[r²SCAN+rVV10] LaYO2I2 (P4mm): calculated least direct gap = 3.76 eV, calculated band gap with spin-orbit coupling = 3.45 eV
[r²SCAN+rVV10] SrHf4Te8 (C2/m): mean Bader basin volume (Sr) = 20.8 Å³, mean Bader basin volume (Hf) = 15.2 Å³, mean Bader basin volume (Te) = 43.9 Å³
[r²SCAN] LaRhPdGa2 (I-4m2, No. 119): interband ε2 (3 eV) = 8.8, interband ε2 (5 eV) = 8.3
[r²SCAN] Au8In3Ga2 (C2/m, No. 12): plasma frequency = 5.61 eV, rms Fermi velocity = 8.88 ×10⁵ m/s, resistivity times mean free path = 15.1 ×10⁻¹⁶ Ω m², lowest plasma frequency = 4.91 eV, highest plasma frequency = 6.13 eV, resistivity times mean free path along best axis = 12.8 ×10⁻¹⁶ Ω m²
[r²SCAN] SrMgZn2O4 (I-42m): energy above hull = 118 meV/atom, cohesive energy = 4.42 eV/atom, density = 5.02 g/cm³
[r²SCAN] VMn5Al4 (P4/mmm): field gradient Vzz (V) = 1.61 ×10²¹ V/m², field gradient's asymmetry (V) = 0.00, quadrupole coupling size (V) = 2.02 MHz, highest NQR line (V) = 0.433 MHz
[r²SCAN+rVV10] C5H6LiN3O3 (P2_1/c, No. 14): mean electron effective mass = 10.00 electron masses
[r²SCAN] Mg6Au5As (Immm, No. 71): nearest neighbours (Mg–Au) = 2.77 Å, nearest neighbours (Mg–As) = 2.84 Å
[r²SCAN] Tl3Ba2PaO6 (C2/m): calculated least direct gap with spin-orbit coupling = 2.29 eV
[r²SCAN+U] CsV3[BP2O8(OH)2]2·2H2O (C2/m, No. 12): energy above hull = 0.0 meV/atom, density = 3.14 g/cm³ [experiment: CsV3(H2O)2(B2P4O16(OH)4) (phase not stated): density 3.161 g/cm³ (monoclinic, X-ray density)]
[r²SCAN] Mn2Pu5S12 (C2/m, No. 12): states at Fermi level with spin-orbit coupling = 0.70 per eV per atom
[r²SCAN+U] MnTiTeO6 (P-31c, No. 163): bulk modulus = 130 GPa
[r²SCAN] Sc2IrAu (P4/mmm, No. 123): volume = 17.9 Å³ per atom
[r²SCAN] MgPt3Cu2 (Cmmm): absorption of a small sphere in water (400 to 700 nm) = 18 μm²/μm³, absorption of a small sphere in water (700 to 1350 nm) = 4.7 μm²/μm³
[r²SCAN shifted to the HSE06 gap] tantalum mononitride (I4_1md, No. 109): calculated onset above band gap = 0.42 eV, onset of direct absorption at 10 per μm = 1.75 eV, direct absorption at 589 nm = 19 per μm, efficiency of an ideal solar cell 0.5 μm thick by direct absorption = 20.3 %
[r²SCAN+U] SrCo2(PO4)2·2H2O (C2/m, No. 12): energy above hull = 9 meV/atom, density = 3.87 g/cm³
[r²SCAN] Na4Np3VS8 (R-3m, No. 166): site moments (Np) = 3.39 μB, site moments (V) = -2.45 μB
[r²SCAN] Sc8IrSn2 (C2/m), 193Ir Mössbauer spectrum: isomer shift against Ir metal (Ir) = 2.91 mm/s
[r²SCAN] Sr2Co2Ge2N (C2/m, No. 12): log moment slope with log volume = 1.63, hydrostatic bulk modulus = 59.5 GPa
[r²SCAN] Li3IO4 (Pmn2_1, No. 31): electron density of states mass = 3.1 m_e, effective density of conduction states at 300 K = 1.3e+20 per cm³, distance to the next conduction band = 0.00 eV, hole mass = 5.0 m_e, hole density of states mass = 9.3 m_e, effective density of valence states at 300 K = 7.1e+20 per cm³
[r²SCAN+rVV10] Tl3In3SnBr8 (R-3m, No. 166): electrons per atom (filled shells, Sn 5s) = 2.0, band centre from the valence band top (filled shells, Sn 5s) = -5.45 eV, electrons per atom (filled shells, Sn 5p) = 1.4, electrons per atom (filled shells, Br 4p) = 5.4, band centre from the valence band top (filled shells, Br 4p) = -2.74 eV
[r²SCAN] TaCo4Ga3 (I4/mmm, No. 139): sizes of spin moments (with spin-orbit coupling, Co) = 0.84 μB, net spin moment (with spin-orbit coupling) = 2.70 μB per formula unit
[r²SCAN+rVV10] C16H12Br2CuN8 (P-1, No. 2): electrons per atom (filled shells, H 1s) = 0.7, band centre from the valence band top (filled shells, H 1s) = -6.20 eV, electrons per atom (filled shells, Br 4p) = 5.6, band centre from the valence band top (filled shells, Br 4p) = -1.24 eV
[r²SCAN] RbH2PO3 (P21/c): mean Bader basin volume (Rb) = 26.6 Å³, mean Bader basin volume (H) = 6.2 Å³, mean Bader basin volume (P) = 3.8 Å³, mean Bader basin volume (O) = 19.0 Å³